First-principles data

vdW-DF-cx gives a thin film exposing the (100) face of Zr2ZnIn (~11 Å thick ({110} of the parent tetragonal lattice), outermost In replaced by Ga) a density of states within about 0.2 eV of the Fermi level of 1.003 states/eV per atom. r²SCAN gives the (10-10) face of NiAgCu4 in P-3m1, no. 164 (6.7 Å thick film) (remark: doubtful) a density of states within about 0.2 eV of the Fermi level of 0.440 states/eV per atom. MS1 gives BaPdCuSi in R3m a density of states within about 0.2 eV of the Fermi level of 0.393 states/eV per atom and a mean Fermi velocity of 6.508 10⁵ m/s. MS-PBEl predicts that the (001) face of V in Pm-3n, no. 223 (11.2 Å thick film) has a density of states within about 0.2 eV of the Fermi level of 1.426 states/eV per atom. vdW-DF-cx predicts that a (110) film of LaAlGe (about 8 Å thick, with Zn for the outermost Al) has a density of states within about 0.2 eV of the Fermi level of 0.565 states/eV per atom. optB88-vdW gives the (101) surface of Pd3Cu2 in P4/mmm (10.8 Å film) (remark: doubtful) a density of states within about 0.2 eV of the Fermi level of 0.886 states/eV per atom. DFT-LDA gives the (110) surface of Y5PtAu4 in P4/mmm (10.0 Å film) a density of states within about 0.2 eV of the Fermi level of 0.770 states/eV per atom. N12 predicts that the (11-20) face of WTiSi2C4 in P3m1, no. 156 (7.9 Å thick film) has a density of states within about 0.2 eV of the Fermi level of 0.291 states/eV per atom. r²SCAN predicts that BaFeRhAs2 in I-4m2, no. 119 has a density of states within about 0.2 eV of the Fermi level of 0.455 states/eV per atom. r²SCAN+SOC gives the (11-20) face of ScPdSi in P-6m2, no. 187 (6.3 Å thick film) (remark: doubtful: the cells may differ in a second way, such as a distortion that only some of them made, so their differences needn't come from the stated change) a density of states within about 0.2 eV of the Fermi level of 0.519 states/eV per atom. GGA-PBEsol gives the (0001) face of VCo3 in R-3m, no. 166 (19.9 Å thick film) (remark: doubtful) a density of states within about 0.2 eV of the Fermi level of 0.906 states/eV per atom, a spin polarisation near the Fermi level of -20.52 % and a largest spin moment on one atom of 1.214 μB. r²SCAN+D4+SOC predicts that the (001) face of Sb5Se8 in F-43m, no. 216 (17.5 Å thick film) (remark: doubtful: the cells may differ in a second way, such as a distortion that only some of them made, so their differences needn't come from the stated change) has a density of states within about 0.2 eV of the Fermi level of 0.216 states/eV per atom. HSE12 predicts that BaCd2 in Imma has a density of states within about 0.2 eV of the Fermi level of 0.564 states/eV per atom. DFT-LDA predicts that a thin film exposing the (001) face of Cu2Al (thickness t ≈ 11 Å) has a density of states within about 0.2 eV of the Fermi level of 0.272 states/eV per atom. r²SCAN+D3(BJ) predicts that K2IrO4 in C2/m, no. 12 has a density of states within about 0.2 eV of the Fermi level of 0.414 states/eV per atom, a spin polarisation near the Fermi level of 98.92 % and a largest spin moment on one atom of 0.410 μB. r²SCAN predicts that the (110) face of ZrPd4Zn5 in P4/mmm, no. 123 (8.7 Å thick film) has a density of states within about 0.2 eV of the Fermi level of 0.489 states/eV per atom. GGA-PBEsol predicts that the (110) surface of MgSc4Al5 in P4/mmm (8.9 Å film) has a density of states within about 0.2 eV of the Fermi level of 0.726 states/eV per atom. r²SCAN predicts that the (010) surface of FeGaGe in Fddd (4.3 Å film) has a density of states within about 0.2 eV of the Fermi level of 0.431 states/eV per atom, a spin polarisation near the Fermi level of -43.01 % and a largest spin moment on one atom of 2.718 μB. GGA-PBEsol predicts that Co7Ga3 in C2/m has a density of states within about 0.2 eV of the Fermi level of 0.993 states/eV per atom, a spin polarisation near the Fermi level of -47.22 % and a largest spin moment on one atom of 1.670 μB. r²SCAN+SOC gives the (0001) surface of SmOF in R-3m (6.4 Å film) a density of states within about 0.2 eV of the Fermi level of 1.747 states/eV per atom, a largest spin moment on one atom of 4.861 μB and a largest orbital moment on one atom, in size of 0.696 μB. GGA-PBEsol predicts that TaAu in P4/mmm has a density of states within about 0.2 eV of the Fermi level of 0.689 states/eV per atom and a mean Fermi velocity of 6.165 10⁵ m/s. HSE predicts that the (110) face of Au3Sn2Sb2 in C2/m, no. 12 (4.0 Å thick film) (remark: doubtful) has a density of states within about 0.2 eV of the Fermi level of 0.392 states/eV per atom. HISS gives La2RhSn4 in Amm2, no. 38 a density of states within about 0.2 eV of the Fermi level of 0.403 states/eV per atom. DFT-LDA predicts that a thin film exposing the (010) face of Co2Ni3As2 (approximately 11 Å thick, indexed in the ordered unit cell, with Ru on the outermost Co sites) has a density of states within about 0.2 eV of the Fermi level of 1.043 states/eV per atom.